crystal, space group, system, method, remark, result, experimental value
germanium(IV) sulfide (GeS2), #43, "(010)-oriented surface, 15.0 Å film", DFT (r2SCAN), -, calculated electronic band gap 2.0 eV, bulk GeS2 (amorphous): optical gap 3.15 eV
CoVO4(100), #12, 5.5 Å film, DFT (PBEsol), -, ionization potential 7.1 eV, -
delafossite PdCoO2, #166, "substitutional niobium impurity at the cobalt site, 25% Nb", DFT (PBEsol), "doubtful: the average over energy may be far from the value at the Fermi level itself, and can even change the other way", electronic density of states near the Fermi level (within about 0.4 eV) 0.489 states/eV per atom, -
Hf2TiNi4Si4, #71, "substitutional silver impurity at the nickel site, 1 in 12", TM, doubtful: it includes the strain energy of another functional's geometry, energy of substitution 2.2 eV, -
hexagonal gallium(II) sulfide, -, "substitutional vanadium impurity at the sulfur site, 1 in 16", MS-PBEl, "doubtful: the moment doesn't fit the electron count, so bands are partly filled on this k-mesh", net μ_spin per cell 3.881 μB; largest local magnetic moment (spin contribution) 2.891 μB, -
WSi5C5N, #1, far pair, SevenNet-l3i5 (machine-learned potential), "doubtful: the cell, or its vacuum, may be too small for this result", pair binding energy (negative = bound) 0.214 eV, -
WMoGe2Si2, P4/mmm, "neutral Si-on-Mo antisite, 24-atom cell, from the pure elements", MACE-MPA-0 (machine-learned potential), -, E_f 2.9 eV, -
BaAuSn(11-20), #194, 4.7 Å film, r²SCAN+SOC, -, E_vac − EF 3.5 eV, -
Sc5Pd2Au, I4/mcm, "neutral Pd-on-Sc antisite (12-fold site), 32-atom cell", hybrid DFT (HSE06), -, electronic density of states near the Fermi level (within about 0.4 eV) 0.713 states/eV per atom, -
Mg4In3Ga2, #12, "neutral indium on the magnesium site (next to 1 Ga, 7 In and 4 Mg), 36-atom cell", DFT (PBEsol), -, electronic density of states near the Fermi level (within about 0.4 eV) 0.379 states/eV per atom, -
Y3PdIn2Al3, #189, -, HISS, -, electronic density of states near the Fermi level (within about 0.2 eV) 0.234 states/eV per atom, -
lithium tantalate (LiTaO3), #63, "substitutional fluorine impurity at the oxygen site (next to 2 Li and 1 Ta), 1 in 18", DFT (LDA), doubtful: it includes the strain energy of another functional's geometry, energy of substitution 1.2 eV, -
MgLu2Ge2(100), #127, 7.1 Å film, DFT (r2SCAN), -, γ_surf 1.5 J m⁻², -
Ag2ZnCoTeO6, #5, -, DFT (LDA), doubtful: it includes the strain energy of another functional's geometry, formation enthalpy -1.0 eV/atom, -
SrMgAg, -, "film with its surfaces parallel to the (100) planes, about 8 Å thick (on the ordered crystal's own axes), with Pt for the outermost Ag", DFT (r2SCAN), doubtful, electronic density of states near the Fermi level (within about 0.2 eV) 0.609 states/eV per atom, -
Nb3Te5, #1, "neutral tellurium vacancy defect (site 8 of 10), 32-atom cell, Te-rich", r²SCAN-L, doubtful: it includes the strain energy of another functional's geometry, E_f 3.4 eV, -
tin (Sn), #63, -, GFN1-xTB (tight binding), -, Debye characteristic temperature from elastic data 159.5 K, "Sn (tetragonal, I41/amd): Debye temperature 195 K (approximate)"
vanadium (V), #223, "(001)-oriented surface, 4.1 Å film", DFT (LDA), -, E_vac − EF 4.6 eV, V (Im-3m): work function 4.11 eV (mean of literature values)
YFe4Sn6(001), #121, 4.7 Å film, DFT (PBEsol), -, magnetic moment 0.9 μB/atom, -
Mg4TiSiO8, #12, "neutral magnesium vacancy defect (6-fold site), 28-atom cell", r²SCAN+D3(BJ)-ATM, -, net μ_spin per cell 2 μB; largest local magnetic moment (spin contribution) 0.502 μB, -
Ti12AgIn3, #123, "neutral titanium vacancy defect (site 1 of 5), 32-atom cell, from the pure elements", PET-OMAD-S (machine-learned potential), -, E_f 1.5 eV, -
VRuCoSi3, #160, "substitutional copper impurity at the ruthenium site, 1 in 4", DFT (r2SCAN), -, a-axis lattice constant 3.844 angstrom; cell length c 19.46 angstrom; avg. dopant–NN distance (8 neighbors) 2.405 angstrom; volume change per atom -0.899 %, -
ZrAuCu(11-20), #187, 11.2 Å film, r²SCAN+SOC, doubtful: it includes the strain energy of another functional's geometry, γ_surf 2.0 J m⁻², -
Hf2TaS3Te3, #8, "atomically thin sheet, 2 layers", r²SCAN+rVV10, -, electronic density of states near the Fermi level (within about 0.2 eV) 0.402 states/eV per atom, -